DFT results

crystal & system & theory & mean B-N bond length [angstrom] & minimum intermolecular B–H distance [angstrom] & nearest H–H distance between neighbouring molecules [angstrom] & minimum intermolecular C–H distance [angstrom] \\
\hline
solid C18H45B3N6 (SMILES CC(C)N(B1NB(N(C(C)C)C(C)C)NB(N(C(C)C)C(C)C)N1)C(C)C) & molecular crystal, space group Cc, 2 formula units per primitive cell & rev-vdW-DF2 & 1.445 & 2.73 & 2.06 & 2.77 \\